Simulation summary

| Formula | Space group | Functional | Result |
|---|---|---|---|
| PtCo4Zr | No. 216 | r²SCAN | interband contribution to ε2 at 3 eV 18; interband contribution to ε2 at 5 eV 9.4 |
| WFePd6 | P4/mmm | r²SCAN | Fermi-level DOS projected onto W 5d orbitals (per eV per W atom) 1.57; Fermi-level DOS projected onto Fe 3d orbitals (per eV per Fe atom) 0.87; Fermi-level DOS projected onto Pd 4d orbitals (per eV per Pd atom) 0.19 |
| Al2ZrSc3 | No. 123 | r²SCAN | occupation n_3d per Sc atom 1.9; barycentre of the filled part of the Sc 3d band referenced to the Fermi energy -1.48 eV; occupation n_4d per Zr atom 3.2; barycentre of the filled part of the Zr 4d band referenced to the Fermi energy -1.11 eV; occupation n_3p per Al atom 2.5; barycentre of the filled part of the Al 3p band referenced to the Fermi energy -2.45 eV |
| IrRhYLa | No. 216 | r²SCAN | Fermi-level DOS projected onto La 5d orbitals (per eV per La atom) 0.20; Fermi-level DOS projected onto La 4f orbitals (per eV per La atom) 0.025; Fermi-level DOS projected onto Y 4d orbitals (per eV per Y atom) 0.19; Fermi-level DOS projected onto Rh 4d orbitals (per eV per Rh atom) 0.64; Fermi-level DOS projected onto Ir 5d orbitals (per eV per Ir atom) 0.39 |
| Pt5Fe | No. 189 | r²SCAN | DOS at the Fermi level (SOC included) 0.71 per eV per atom; cohesive energy including spin-orbit coupling 5.19 eV/atom |
| Ru5Cr | No. 8 | r²SCAN | occupation n_3d per Cr atom 4.9; barycentre of the filled part of the Cr 3d band referenced to the Fermi energy -2.14 eV; occupation n_4d per Ru atom 7.2; barycentre of the filled part of the Ru 4d band referenced to the Fermi energy -3.13 eV |
| ReLi8O6 | No. 148 | r²SCAN | E_hull 50 meV/atom; cohesion energy 4.43 eV/atom; D_calc 4.43 g cm⁻³; SOC-corrected formation energy -1.945 eV/atom |
| Ca2BN2H | No. 62 | r²SCAN | bulk modulus K 72 GPa |
| Ni7Ba2P4 | No. 31 | r²SCAN | unscreened plasma frequency 1.96 eV; root mean square (RMS) electron velocity on the Fermi surface 1.85 ×10⁵ m/s; interconnect figure of merit ρλ 26.0 ×10⁻¹⁶ Ω m²; minimum plasma frequency 1.47 eV; Drude plasma energy (maximum over directions) 2.53 eV; product of bulk resistivity and mean free path (ρ0λ) along the optimal axis 16.8 ×10⁻¹⁶ Ω m² |
| Zn3Pt4Ca2 | No. 64 | r²SCAN | bare intraband plasma frequency ħω_p 3.48 eV; unscreened plasma energy (minimum over polarisation directions) 3.17 eV; position of the lowest plasmon resonance 12.15 eV; localized surface plasmon resonance quality factor −ε1/ε2 at 633 nm 0.29; solar absorptance αs (opaque) 38 %; visible transmittance T_vis at a film thickness of 10 nm 25 % |
| RhNi4Y2Ge3 | No. 115 | r²SCAN | heat of formation -0.63 eV/atom |
| SnNi2LaAs | No. 129 | r²SCAN | unscreened plasma frequency 3.73 eV; root mean square (RMS) electron velocity on the Fermi surface 3.65 ×10⁵ m/s; interconnect figure of merit ρλ 15.5 ×10⁻¹⁶ Ω m²; minimum plasma frequency 2.64 eV; Drude plasma energy (maximum over directions) 4.18 eV; product of bulk resistivity and mean free path (ρ0λ) along the optimal axis 12.2 ×10⁻¹⁶ Ω m² |
| NiTaAs2 | No. 62 | r²SCAN | small-sphere absorption in water over the 400–700 nm range 13 μm²/μm³; small-sphere absorption in water over the 700–1350 nm range 4.8 μm²/μm³ |
| CaYPt2P2 | P-3m1 | r²SCAN | mean Bader charge on calcium atoms 1.47 e; mean Bader charge on yttrium atoms 1.90 e; mean Bader charge on platinum atoms -1.03 e; mean Bader charge on phosphorus atoms -0.66 e |
| Zn2Ni9Cr | No. 123 | r²SCAN | absolute value of the nuclear quadrupole coupling constant of zinc 0.477 MHz; highest-frequency Zn NQR line 0.143 MHz |
| AlCaAsO | No. 186 | r²SCAN | pressure derivative of the band gap -2.1 meV/GPa; calculated dE_g/d ln V 0.16 eV; calculated change in the smallest direct energy gap per unit volumetric strain -4.49 eV; bulk modulus under hydrostatic loading 73.6 GPa |
| Fe2CaAsP | No. 107 | r²SCAN | mean Bader charge on calcium atoms 1.46 e; mean Bader charge on iron atoms 0.45 e; mean Bader charge on arsenic atoms -1.13 e; mean Bader charge on phosphorus atoms -1.23 e |
| Y2In5Sn | Pbam | r²SCAN | mean Bader charge on yttrium atoms 1.48 e; mean Bader charge on indium atoms -0.44 e; mean Bader charge on tin atoms -0.77 e |
| BiCd2O6As | No. 36 | r²SCAN shifted to the HSE06 gap | long-wavelength refractive index 2.01; clamped-ion dielectric permittivity ε(∞) 4.03; refractive index n (λ = 589 nm) 2.06; birefringence in the long-wavelength limit 0.078; birefringence at a wavelength of 589 nm 0.086; Abbe's number 28 |
| Sn2ScY3C | No. 71 | r²SCAN | reflectance at a wavelength of 450 nm 39 %; reflectance at a wavelength of 550 nm 49 %; reflectance at a wavelength of 633 nm 50 %; reflectance at a wavelength of 650 nm 49 % |
| ordered spinel NiLi2Ge3O8 | - | r²SCAN+U | B/G 1.70; longitudinal sound velocity 7.22 km s⁻¹; shear-wave speed cs 4.14 km s⁻¹; average elastic wave velocity vm 4.60 km s⁻¹; Debye temperature (ΘD) 640 K; minimum lattice thermal conductivity 1.9 W/m-K |
| InSrP | No. 129 | r²SCAN+rVV10 | heat of formation -0.88 eV/atom |
| ZnAu2LaGe | No. 119 | r²SCAN | ρλ figure of merit along the worst transport axis 24.5 ×10⁻¹⁶ Ω m² |
| Co15Fe2Sc2 | No. 166 | r²SCAN | ρλ figure of merit along the worst transport axis 14.7 ×10⁻¹⁶ Ω m²; degree of spin polarization of the current 80 % |